Calculated properties

HSE06 run on C (space group Fd-3m), Cu on C's site, charge -1, spin 1, about C2v symmetry, nucleus: C with 4 C at 1.54 to 1.56 Å, 2.86 Å from the atom with the most spin, mean of 2 alike finished: principal ¹³C hyperfine coupling constant of smallest magnitude = 4.44 MHz, intermediate-magnitude principal value of the ¹³C hyperfine tensor = 4.68 MHz, A(¹³C) principal value (largest in magnitude) = 6.46 MHz, core-polarization correction to the ¹³C Fermi-contact hyperfine coupling = -0.30 MHz
r2SCAN run on V_O near the a-HfO₂/a-SiO₂ interface, 5.5 Å into the amorphous HfO2 from interface 1, total charge 0, reaction: the O vacancy + H2 → 2 H on its cations (remark: one path at one site in one model; only H's modes are counted; not checked against measurements) finished: ZPE correction to Ea,fwd with ordinary hydrogen (protium) = -0.017 eV, ZPE correction to the forward barrier (D) = -0.012 eV, zero-point energy correction to the reverse barrier for hydrogen = -0.051 eV, ΔZPE‡_rev (D) = -0.036 eV, zero-point energy contribution to ΔE of reaction, with hydrogen = 0.035 eV, zero-point vibrational energy (ZPVE) correction to the energy of reaction, deuterium case = 0.025 eV
TASK on r²SCAN geometries run on bulk GaAs (F-43m) in which 3.12% of the arsenic sites are occupied by tellurium (impurity density 6.9×10²⁰ cm⁻³), without spin-orbit coupling, periodic arrangement of neutral dopant atoms, undoped bulk r2SCAN cell dimensions (remark: the same calculation in HSE06 missed its lab check) finished: computed Δ(EC − EV) on doping for the host-like band edges = 0.010 eV
PBEsol run on Ir (space group No. 225), Ge_Ir at the 1/2⟨110⟩ edge dislocation, dislocation with b = 1/2⟨110⟩ lying along ⟨112⟩ in the (111) slip plane, defect–image distance 9.4 Å along the line (remark: the same calculation in r2SCAN missed its lab check in other metals) finished: binding energy to the dislocation (positive = attractive) = 0.92 eV
ωB97M-V/SMD//B3LYP-D4 run on aqueous-phase scission by H₃PO₄ of the In–N linkage in the [In(OH)₃–NH₂]⁻ cluster representing InN in basic solution, 3 additional explicit H₂O, etchant at 1 mol L⁻¹, path starting with binding of the new group at the metal center (remark: this method missed its lab check; the change with temperature is unreliable; the metal has fewer neighbors than in many solids, so may react far more easily than its film; the metal may hold too few waters; ωB97M-V's barriers on metals are below measured ones) finished: Gibbs free energy barrier at 80 °C (largest rise from the reactants or any preceding minimum) = 49.9 kJ mol⁻¹, log10 of the Eyring rate constant per bond (s⁻¹) at 80 °C and 1 M etchant = 5.5, Gibbs free energy barrier at 160 °C (largest rise from the reactants or any preceding minimum) = 50.2 kJ mol⁻¹, log10 of the Eyring rate constant per bond (s⁻¹) at 160 °C and 1 M etchant = 6.9
r²SCAN+rVV10 run on vacancy-compensated Al-doped Pca2₁ HfO₂, Al on 12.5% of cation sites and vacancies on 3.12% of O sites, (111) growth plane, -2% biaxial strain, disorder represented by a single quasi-random Hf₂₈Al₄O₆₂ supercell (remark: a more distorted form of the stress-free polar phase is lower) finished: mean Bader charge on Al atoms = 2.59 e, mean Bader charge on Hf atoms = 2.72 e, mean Bader charge on O atoms = -1.39 e
PBEsol + Landauer transport run on Sc substituting for Al at the Σ11 (113)[1-10] symmetric tilt grain boundary in L12 Al3Sc, 0.9 at/nm² of solute (remark: the same calculation in r2SCAN missed its lab check on pure metals' clean boundaries; may not be converged) finished: additional specific resistance due to the solute = -0.13 fΩ m², AR = 1.58 fΩ m², electron reflection coefficient R (mean) = 47.6 %, Landauer conductance divided by cross-sectional area = 0.3008 ×10¹⁵ S/m²
HSE06 run on m-HfO₂, vacancy on the O sublattice next to an Al-on-Hf substitution, charge-state-specific ground-state geometry (remark: not checked against measurements) finished: lowest principal value of the defect elastic dipole, q = +1, Fermi energy at the valence-band maximum (expansion positive) = -13.1 eV, intermediate principal value of the force dipole tensor (elastic dipole, positive for dilation of the crystal) in the +1 charge state, EF at the valence band top = -5.7 eV, largest eigenvalue of the defect force-dipole tensor at charge +1, with the Fermi level at the valence band edge (positive when the defect expands the lattice) = 0.6 eV